orthorhombic MnVO4 [Cmcm, #63]; r2SCAN+U; splitting between the top valence band and the next same-spin band: 0.56 eV
SrAg3F6 [Cmmm]; r²SCAN; splitting between the top valence band and the next same-spin band: 0.06 eV